First-principles data

Ta4Nb4CN3 in P3m1, neutral N vacancy (site 2 of 3), 48-atom cell, from the pure elements / HSE06 (remark: doubtful: it includes the strain energy of another functional's geometry) / defect formation energy 3.3 eV
Na₄UO₅ in I4/m, neutral vacancy on the oxygen sublattice (VO) (5-fold site), simulation box of 40 atoms / DD-r2SCANH (remark: doubtful) / calculated largest energy gap near the Fermi level 2.168 eV